First-principles data

optB88-vdW//rev-vdW-DF2 gives the reaction MoCp(CO)2(NO)* → Mo(CO)2(NO)* + (Cp)* on Mo(321) precovered with 10.8 H per nm² (1.67 nm² cell) (remark: the same calculation in rev-vdW-DF2 missed its lab check on clean surfaces' barriers; the barrier may be far too high, as the path may not begin at the reactant's lowest pose; only an estimate, as no saddle converged; the clean surface's value is doubtful) a transition-state energy relative to that on the clean surface, both referenced to the gas phase of 3.10 eV. optB88-vdW//rev-vdW-DF2 gives the elementary step CH3CH2I* → C2H5* + I* on the Ru(0001) surface precovered by 3.1 Me-amd nm⁻² (1.59 nm² cell, Me-amd: N,N'-dimethylacetamidinate) (remark: the same calculation in rev-vdW-DF2 missed its lab check on clean surfaces' barriers; the clean surface's cell may differ in width) a transition-state energy relative to that on the clean surface, both referenced to the gas phase of 0.98 eV. optB88-vdW//rev-vdW-DF2 gives the elementary step HCOOH* → HCO* + OH* over Rh(211) at an (EtCp) precoverage of 1.7 per nm² (1.78 nm² cell) (remark: the same calculation in rev-vdW-DF2 missed its lab check on clean surfaces' barriers; the clean surface's cell may differ in width) a transition-state energy relative to that on the clean surface, both referenced to the gas phase of -0.10 eV. r2SCAN+rVV10//rev-vdW-DF2 gives the reaction IrCp(CO)2* → Ir(CO)2* + (Cp)* on Ir(111) precovered with 7.4 O per nm² (1.61 nm² cell) (remark: the same calculation in rev-vdW-DF2 missed its lab check on clean surfaces' barriers; the barrier may be far too high, as the path may not begin at the reactant's lowest pose; DFT didn't follow the whole path; it binds differently on the clean surface) a transition-state energy relative to that on the clean surface, both referenced to the gas phase of 1.85 eV.